Crystal; Case; Method; Remark; r_min(Mn–Si) measured from the solute [Å]; r_min(Mn–Ta) measured from the solute [Å]; r_min(Mn–Mo) measured from the solute [Å]; q_Bader of the Mn solute [e]; μ_Hirshfeld(Mn solute) [μ_B]; Voronoi volume of the Mn solute [Å³]
Mn_Mo substitutional defect at the coincidence-site interface of tetragonal-phase MoSi2(110) and Ta-terminated WC-structured TaN(0001); most stable solute position, Γ = 1/0.71 atoms/nm², 4:9 interface supercell, twisted by 0.1°, TaN lattice strained 2.8% and 2.5%; r²SCAN; an idealized interface, with no sites tried inside the TaN; 2.37; 2.57; 3.02; -0.01; 1.82; 12.9